Calculated properties

crystal & space group & case & theory & remark & result \\
\hline
N_O in amorphous In-Ga-Zn-O (In:Ga:Zn = 3:2:1) & - & where the removed O had bonds to Ga (1.88 Å), Zn (1.98 Å) and In (2.36 and 2.58 Å) & HISS & a learned potential made the glass; not checked against measurements, and a related check on crystals missed; one site in one model & reaction energy of filling the O vacancy (negative if favourable) (from ½N2, charge 0 when empty and -1 when filled, Fermi level at the conduction band minimum) -1.43 eV; reaction energy of filling the O vacancy (negative if favourable) (from ½N2, charge +2 when empty and -1 when filled, Fermi level at the conduction band minimum) -2.01 eV \\
OH-functionalized amorphous SiO$_{2}$ at 4.1 OH/nm² & - & etch step (*O)2SiF2 + HCOOH(g) → (*O)SiF2(OCHO) + *OH (HCOOH breaking the Si-O back bond; once the site has reacted with 1 HF), site: Si, initial bonds: F 1.57 Å, F 1.58 Å, O 1.60 Å, O 1.61 Å, bond broken: 1.61 Å, cell area: 1.45 nm² & HSE06-D3(BJ)//r2SCAN+rVV10 with a CCSD(T) cluster correction & r2SCAN+rVV10 missed its lab check on barriers; one patch of a glass that a learned potential made; one site of one small amorphous model; the surface is metastable, as it has a lower form & activation barrier (from the adsorbed state) 0.97 eV; transition-state energy (relative to the separated reactants) 0.30 eV; reverse barrier 0.14 eV \\
O2 adsorbed on Si-terminated C49-TiSi2(021) (axes a < c < b) & - & - & RPBE//rev-vdW-DF2 & the same calculation in rev-vdW-DF2 missed its lab check on binding energies; some starts fell apart, so it may be short-lived & harmonic free energy of adsorption at 10 Pa (200 °C) -0.88 eV; harmonic free energy of adsorption at 10 Pa (300 °C) -0.63 eV; harmonic free energy of adsorption at 10 Pa (400 °C) -0.39 eV \\
an isolated pair of neutral O and Bi atoms & - & lowest electronic state found, head-on collision, by centre-of-mass energy & scalar-relativistic LDA & not checked against measurements; lacks spin-orbit coupling, which matters here & distance of closest approach (at 1 eV) 1.480 Å; distance of closest approach (at 3 eV) 1.439 Å; distance of closest approach (at 10 eV) 1.339 Å; distance of closest approach (at 30 eV) 1.184 Å; distance of closest approach (at 100 eV) 0.955 Å \\
C & Fd-3m & Cl on C's site, charge -1, spin 1, about C2v symmetry, nucleus: C with 4 C at 1.53 to 1.59 Å, 3.7 Å from the atom with the most spin, mean of 2 alike & PBEsol on HSE06 geometries & - & isotropic ¹³C hyperfine coupling a 18.3 MHz; axial ¹³C hyperfine coupling b (A∥ = a + 2b) 0.52 MHz; net spin on the atom (in its Voronoi cell) 0.015 electrons \\
aluminum & Fm$\bar{3}$m & shear plane (111), shear direction [1$\bar{1}$0], remaining stresses zero & r²SCAN & - & volume change (at 1.4% shear strain) 0.0 %; volume change (at 3.5% shear strain) 0.1 %; volume change (at 7% shear strain) 0.4 %; volume change (at 10.5% shear strain) 0.8 %; volume change (at 14% shear strain) 1.3 % \\
Bi at the Cu(111)/β-Si$_{3}$N$_{4}$(0001) coincidence interface & - & 1 solute per 0.50 nm², 9:1 surface unit cell match, twist angle 0°, Si$_{3}$N$_{4}$ strain -0.3% and -0.3% & RPBE & the same calculation in r2SCAN missed its lab check; an idealized interface, with no sites tried inside the Si3N4; the conductor would break within itself first; the fracture surfaces are metastable; includes a transfer of charge that parted faces wouldn't have & Rice-Wang change in the work of separation per solute atom (negative if embrittling) (solute on the Si3N4 fracture surface) -0.75 eV \\
alpha-alumina & - & oxygen divacancy (Va$_{\mathrm{O}}$–Va$_{\mathrm{O}}$), charge -1, spin 1/2, about Ci symmetry, nucleus: Al with 3 O at 1.88 to 2.06 Å, with the most spin, mean of 2 alike & r2SCAN on HSE06 geometries & - & quadrupole coupling eQVzz/h of ²⁷Al -13.5 MHz; net spin on the atom (in its Voronoi cell) 0.185 electrons \\
HfI$_{4}$ on clean monoclinic WO$_{3}$(001) & - & undissociated, 0.92 molecules/nm² & RPBE-D3//r2SCAN+rVV10 & not checked against measurements & adsorption energy (negative if bound) -1.24 eV \\
bare NiSi(010), in the setting Pnma, whose b is the shortest axis & - & O atom (bonded to Mo, and to Si of the surface; one of 2 alike) of intact adsorbed MoO2Cl2, coverage 0.89 per nm² & PBEsol ΔSCF on r2SCAN+rVV10 geometries & not checked against measurements; the thin slab distorts; the surface is metastable, as it has a lower form & core-level O 1s binding-energy shift (relative to O bonded to Mo in gaseous MoO2Cl2, after adding the adsorbate-free surface's work function) -3.49 eV \\
2H-molybdenum diselenide & - & Zn interstitial & DD-RSH-CAM & a lower state may be missing; this method missed its lab check on levels & zero phonon line (hole capture at charge 0) 0.81 eV; relaxation energy (hole capture at charge 0) 0.02 eV; emission peak if radiative (hole capture at charge 0) 0.78 eV; emission width at 300 K (hole capture at charge 0) 0.08 eV \\
Al(CH$_{3}$)F* dissociation to Al(CH$_{3}$)* + F* on the (110) face of the γ phase of TiAl, Al-terminated & - & - & rev-vdW-DF2 & - & Al-F distance in the transition state (breaking bond) 3.68 Å; magnitude of the transition state's imaginary frequency (rigid slab) 51 cm-1; zero-point correction to the forward barrier -0.01 eV \\